Within HSE06+SOC, mobile electrons in rhombohedral LaOF is found to have a thermopower at 900 K for a doping level of 1e+18 cm⁻³ of -746 μV K⁻¹, a thermopower at 900 K for a doping level of 1e+19 cm⁻³ of -547 μV K⁻¹, a thermopower at 900 K for a doping level of 1e+20 cm⁻³ of -349 μV K⁻¹ and a thermopower at 900 K for a doping level of 1e+21 cm⁻³ of -152 μV K⁻¹. WMo<sub>3</sub>Te<sub>2</sub>S<sub>6</sub> in P-6m2, no. 187 (at T = 300 K) was studied in r2SCAN+rVV10, where its phonon frequency below which 50% of the heat is carried for a grain size of 100 nm equals 108 1/cm and its phonon frequency below which 90% of the heat is carried for a grain size of 100 nm equals 161 1/cm. double perovskite Sr<sub>2</sub>CaIrO<sub>6</sub> (at T = 300 K) was studied in DFT (r2SCAN), where its lattice thermal conductivity equals 3.0 W m⁻¹ K⁻¹, its lattice thermal conductivity κ<sub>l</sub> in the absence of isotopic disorder equals 3.0 W m⁻¹ K⁻¹, its κ<sub>ph</sub> with boundary scattering for 100 nm grains equals 2.2 W m⁻¹ K⁻¹, its lattice thermal diffusivity equals 1.2 mm²/s, its volumetric specific heat at constant volume equals 2.43 MJ/(m³ K) and its anharmonic linewidth/frequency (heat-capacity-weighted, %) equals 2.7. LiRuF<sub>6</sub> in R-3, no. 148 (at T = 300 K) was studied in DFT (r2SCAN), where its lattice thermal conductivity equals 1.7 W m⁻¹ K⁻¹, its lattice thermal conductivity κ<sub>l</sub> in the absence of isotopic disorder equals 1.7 W m⁻¹ K⁻¹, its κ<sub>ph</sub> with boundary scattering for 100 nm grains equals 1.5 W m⁻¹ K⁻¹, its lattice thermal diffusivity equals 0.64 mm²/s, its volumetric specific heat at constant volume equals 2.70 MJ/(m³ K) and its anharmonic linewidth/frequency (heat-capacity-weighted, %) equals 7.3.